Computed values

1. Cd5HgTe6 in P3m1: Stillinger-Weber (force field) C44 17.18 GPa, ν_H 0.306, isotropic aggregate V_P 3.299 km/s, polycrystalline transverse sound velocity 1.743 km/s, θ_D^el 179.2 K